According to LDA, W at the Ta position (site 2 of 2) in potassium barium tantalum oxide K2BaTa3O9 in P-3m1, trigonal (1 out of 6) (remark: doubtful: it includes the strain energy of another functional's geometry) has a substitution energy E_sub of 2.6 eV.

At the PBEsol+SOC level, a (100) slab of cobalt silicide Co3Si in I4/mmm, tetragonal (t_film = 3.5 Å) shows a magnetic moment per atom of 1.0 μB per atom.

At the PBEsol level, Mg3ZnGe2O8 in R-3m shows a formation energy per atom of -2.2 eV per atom.

According to HSE06, a neutral Al monovacancy in yttrium aluminum selenide Y4AlSe2 in P2_1/m, monoclinic (supercell size: 28 atoms, reference: pure elements) (remark: doubtful: it includes the strain energy of another functional's geometry) has a defect formation enthalpy ΔHf of 1.8 eV.

At the PBEsol level, a neutral Nb monovacancy in intermetallic Zr2NbAu in P4/mmm, tetragonal (simulation box of 32 atoms) shows a near-Fermi-level density of states (DOS, window half-width ≈ 0.4 eV) of 1.036 states/eV per atom.

At the r2SCAN level, the rubidium lithium cadmium sulfide RbLiCdS2 in C2/m, monoclinic shows a hole effective mass mh* harmonically averaged over directions of 0.893 m_0.

According to PBEsol, a (100) slab of InAl2NP2 in I-4m2, tetragonal (t_film = 5.6 Å) has an E_vac − E_CBM of 4.7 eV.

At the rVV10 level, the gold niobium sulfide AuNbS3 in P2_1/m, monoclinic shows a minimum optical phonon frequency ω_min at the Γ point (imaginary modes negative) of 29.63 cm⁻¹.

According to r²SCAN+rVV10, Fe at the Co position in intermetallic W2IrCo in P4/mmm, tetragonal (1 out of 8) has a near-Fermi-level density of states (DOS, window half-width ≈ 0.4 eV) of 0.554 states/eV per atom.

At the r2SCAN level, Fe substituting for Rh (next to 6 Rh and 6 Ru) in Ru4Rh3Ni in P-6m2 (16.7% Fe) shows a near-Fermi-level density of states (DOS, window half-width ≈ 0.4 eV) of 1.168 states/eV per atom.

According to PBEsol, Ru substituting for Bi in Bi4Ge3O12 in I-43d (1 in 8) has a calculated electronic gap between occupied and empty levels of 0.212 eV.

According to HSE06, a neutral F interstitial defect in yttrium scandium indium nitride YSc3In2N6 in P3m1, trigonal (simulation box of 48 atoms) has a calculated widest gap in the density of states around EF of 0.638 eV and a calculated electronic gap between occupied and empty levels of 0.000 eV.

At the HSE06 level, the (11-20) surface of SrYPt2P2 in P-3m1 (4.1 Å film) shows a calculated bandgap energy of 0.0 eV.

At the r2SCAN level, Sr8RhAu2 in C2/m shows a unit-cell edge length a of 13.37 angstrom, a lattice constant b of 9.648 angstrom, a c of 7.389 angstrom, a density of 4.383 g/cm3, a mean nearest-neighbor separation of 3.012 angstrom and a lattice angle β of the conventional cell of 107.8 deg.

At the HSE06 level, bismuth oxysulphide in Pnnm, orthorhombic shows a calculated bandgap energy of 1.6 eV.

At the r2SCAN level, a slab cut parallel to the (110) plane of intermetallic V2MoMn (ca. 8 Å thick) shows a near-Fermi-level density of states (DOS, window half-width ≈ 0.2 eV) of 0.975 states/eV per atom.

According to mTASK, Ga3Al3PAs5 in Pm, monoclinic has a calculated widest gap in the density of states around EF of 2.380 eV and a calculated electronic gap between occupied and empty levels of 2.380 eV.

According to r2SCAN, Co substituting for Al in B20 PtAl in P213 (1 in 16) has a unit-cell edge length a of 4.877 angstrom, a mean distance between the dopant and its 7 nearest neighbours of 2.649 angstrom and a volume change per atom of -0.061 %.

At the PBEsol level, Cl at the I position (site 2 of 2) in europium lanthanum iodide EuLaI4 in C2/c, monoclinic (1 out of 16) (remark: doubtful) shows a near-Fermi-level density of states (DOS, window half-width ≈ 0.4 eV) of 0.629 states/eV per atom.

At the PBEsol level, Ga at the C position in zinc carbodiimide in C2, monoclinic (1 out of 8) (remark: doubtful: the cell isn't fully relaxed) shows a total magnetic moment per cell of 1 μ_B and a maximum spin magnetic moment on a single atom of 0.445 μ_B.

According to r2SCAN, vanadium at the Si position in C54-titanium disilicide (1 out of 24) has a near-Fermi-level density of states (DOS, window half-width ≈ 0.4 eV) of 0.419 states/eV per atom.

In the lab, undoped YVO4 (I41/amd) shows an optical gap of 4.0 eV (absorption edge, approximate). At the HSE06 level, P at the vanadium position in yttrium vanadate in I4_1/amd, tetragonal (1 out of 6) shows a calculated widest gap in the density of states around EF of 4.473 eV and a calculated electronic gap between occupied and empty levels of 4.473 eV.

According to r²SCAN+D3(BJ), a nanosheet of yttrium indium selenide YInSe3 in P3m1, trigonal (3-layer) has a mean nearest-neighbor separation of 2.640 angstrom, a z_max − z_min of the atomic positions of 26.30 angstrom and an average interlayer spacing of 9.779 angstrom.

At the RS-DDH level, a neutral He interstitial in MgZnS2 in P-4m2 (under +1.5% of biaxial strain in the (001) plane, 32-atom cell) shows a calculated widest gap in the density of states around EF of 4.115 eV and a calculated electronic gap between occupied and empty levels of 4.115 eV.